At the r²SCAN+rVV10 level, the etch step *Mg + *OH + HBr(g) → *Mg-Br + H2O(g) (HBr turning OH into H2O; once the site has reacted with 1 HBr) on bare MgO(100) (1.41 nm² cell) shows a r(Mg–Br) (newly formed bond, product) of 2.67 angstrom.